compound  system  functional  core-level Ru 3d5/2 binding energy (from the Fermi level, calibrated to one measured line) [eV]  core-level Ru 3d5/2 binding-energy shift (relative to the substrate's own line) [eV]  initial-state part of the Ru 3d5/2 shift (relative to the substrate's own line) [eV]  final-state (screening) part of the Ru 3d5/2 shift (relative to the substrate's own line) [eV]
clean Ru(0001)  surface Ru atom (bonded to 9 Ru, and to O of the adsorbate; 0.1 Å above the adsorbate-free surface's top heavy atom) beside intact adsorbed acetic acid, coverage 0.99 per nm²  r2SCAN ΔSCF on r2SCAN+rVV10 geometries  279.86  -0.13  -0.08  -0.05